DFT results

Calculations on GST225 (space group P1̄) (ordered, space group P1̄, 50% unlike pairs) with GGA-PBEsol yield an energy relative to the Cm order of -5.567 meV/atom.
Calculations on AlAs₂Ga (space group Cm) with GFN1-xTB (tight binding) yield an energy relative to the Cm order of 3.320 meV/atom.
With PBE+U, we obtain for CdO₆TaV (space group P1̄) (ordered, space group P1̄, 33% unlike pairs) (remark: doubtful: it includes the strain energy of another functional's geometry) an energy relative to the Cm order of -8.397 meV/atom.
With PET-MAD-S 1.6 (machine-learned potential), we obtain for BiGe₂SbTe₅ (space group P1) (ordered, space group P1, 33% unlike pairs) (remark: doubtful: the cells may differ in a second way, such as a distortion that only some of them made, so their differences needn't come from the stated change) an energy relative to the Cm order of -2.617 meV/atom.
With HSEsol, we obtain for AlGa₂InSb₄ (space group P1) (ordered, space group P1, 67% unlike pairs) (remark: doubtful: it includes the strain energy of another functional's geometry) an energy relative to the Cm order of 0.302 meV/atom.